MGGAC predicts that Fe₂W in Fd3̄m has a DOS within ~0.2 eV of E_F of 0.803 states/eV per atom, a spin polarization near the Fermi level of 25.81 % and a maximum site-projected spin moment of 2.692 μ_B.
r2SCAN meta-GGA gives Bi₂In₂Sn in C2/m ((100) biaxial strain, ε = +0.5%) (remark: doubtful) a DOS within ~0.2 eV of E_F of 0.403 states/eV per atom.
HSE06 hybrid DFT predicts that N₃Zr₄ in R3̄m (in the Ti₄N₃ lattice) has a DOS within ~0.2 eV of E_F of 0.364 states/eV per atom.
HSE06 hybrid DFT gives CN₂TiV₂ in P3̄m1 (in the TiNb₂CN₂ lattice) a DOS within ~0.2 eV of E_F of 0.463 states/eV per atom.